Computed values

Ir(CF3C(O)CC(CF3)O)* → Ir* + CF3C(O)CC(CF3)O* on Ir(100) | RPBE//rev-vdW-DF2 (remark: this method puts whole depositions too far uphill) | reaction energy with each species adsorbed separately 0.08 eV
glassy SiO2 of low density, reaction Si-O + NH3 → Si-NH2 + H-O of one molecule with one Si-O bond, attack at Si 4-fold coordinated by O, leaving O 2-fold coordinated by Si with a 160° bond angle, one 1.63 Å bond chosen for low TS and product energies | r²SCAN on r²SCAN+rVV10 geometries (remark: the same calculation in r2SCAN+rVV10 missed its lab check on reaction energies; the glass is a bond-switching model) | ΔrE relative to the infinitely separated molecule and glass, negative if exoergic 0.01 eV